* aqueous conversion of [Co(C3H4N2)2(OH)(H2O)2]⁺ (trigonal bipyramidal, quartet, ligand bound by 2 ring N, protonated at ring N ×2) to [Co(C3H4N2)2(OH)(H2O)]⁺ (tetrahedral, quartet, ligand bound by 2 ring N, protonated at ring N ×2), balanced by liquid water; ligand, in any protonation state: imidazole: PBE0-D3(BJ)/SMD//B3LYP-D4 with no outer waters (remark: not checked against measurements) standard Gibbs energy change at 25 °C -13.0 kJ/mol
* HCHO* → CH$_2$* + O* step on ruthenium(0001) carrying 1.9 preadsorbed 1,3-cyclohexadiene (chd) molecules per nm², 1.59 nm² cell, chd: 1,3-cyclohexadiene: harmonic transition-state theory on r2SCAN+rVV10//rev-vdW-DF2 (remark: the same calculation in rev-vdW-DF2 missed its lab check on clean surfaces' barriers) log10 of the forward rate constant in s⁻¹ (200 °C) 4.0, log10 of the forward rate constant in s⁻¹ (300 °C) 5.6, log10 of the forward rate constant in s⁻¹ (400 °C) 6.7, log10 of the backward rate constant in s⁻¹ (300 °C, per site at unit coverages) -6.6
* amorphous Ga-Zn oxide (Ga:Zn = 5:1), Zn atom (bonded to 3 O; to 4 O without the defect; 2.64 Å from the defect) at an O vacancy holding one H (charge +1; as H on metal; the missing O was bonded to 2 Ga and 1 Zn; nearest metals Ga at 2.0 Å, Ga at 2.0 Å, Zn at 2.6 Å, Ga at 3.1 Å and Ga at 3.3 Å): r²SCAN (remark: not checked against measurements; a learned potential made the glass; without the cell's charged background, about 0.2 eV higher per unit of positive charge; with the core hole its sign may differ) initial-state Zn 1s binding-energy shift (relative to its element's mean in the defect-free film) 0.93 eV, initial-state Zn 1s binding-energy shift (relative to the same atom without the defect) 0.66 eV
* amorphous oxide of In and Zn in the atomic ratio 2:1, O atom (bonded to 3 In; 3.84 Å from the defect) at interstitial H (charge -1; as a hydroxyl; nearest metals Zn at 2.4 Å, Zn at 2.5 Å, Zn at 2.5 Å, Zn at 2.6 Å and In at 3.0 Å): r²SCAN (remark: not checked against measurements; a learned potential made the glass; it may ionize in a larger cell; metals trap two of the electrons, and in HSE06 such forms are almost never as stable as charge +1; without the cell's charged background, about 0.2 eV higher per unit of positive charge; with the core hole its sign may differ) initial-state O 1s binding-energy shift (relative to its element's mean in the defect-free film) -0.18 eV, initial-state O 1s binding-energy shift (relative to the same atom without the defect) 0.05 eV
* SiBr2 adsorbed on Si-terminated HfSi(210) (axes b < c < a): rev-vdW-DF2 (remark: some starts fell apart, so it may be short-lived) shortest bond from adsorbate Br to surface Hf 2.77 Å, shortest bond from adsorbate Si to surface Hf 2.59 Å, longest Br-Si bond length within the adsorbate 2.48 Å
* alpha-Al2O3 (R-3c), Cl on O's site, net spin 1 μB at charge 0 and 0 μB at charge -1: r²SCAN (remark: one charge is never the lowest (negative U); this method missed its lab check) transition level above valence band (0/-1) 6.61 eV, transition level below conduction band (0/-1) 0.54 eV
* (101)-oriented alpha-cristobalite SiO$_2$ with a silanol number of 4.9 OH/nm2 (all single silanols), reaction O-H* + Al(NMe2)3 → O-Al(NMe2)2* + HNMe2 (first ligand exchange), A$_{cell}$ = 1.63 nm²: r2SCAN+rVV10 highest occupied level of the slab (before the step, relative to vacuum) -8.31 eV, lowest unoccupied level of the slab (before the step, relative to vacuum) -1.60 eV, highest occupied level of the slab (after the step, with any gaseous product gone, relative to vacuum) -5.25 eV, lowest unoccupied level of the slab (after the step, with any gaseous product gone, relative to vacuum) -1.12 eV
* amorphous In-Ga oxide (In:Ga = 1:5), Ga atom (bonded to 4 O; to 5 O without the defect; 2.09 Å from the defect) at an O vacancy (charge 0; the missing O was bonded to 3 Ga; nearest metals Ga at 1.4 Å, Ga at 1.7 Å, Ga at 2.1 Å, Ga at 3.1 Å and Ga at 3.6 Å): r²SCAN (remark: not checked against measurements; a learned potential made the glass; with the core hole its sign may differ) initial-state Ga 1s binding-energy shift (relative to its element's mean in the defect-free film) 0.46 eV, initial-state Ga 1s binding-energy shift (relative to the same atom without the defect) 0.55 eV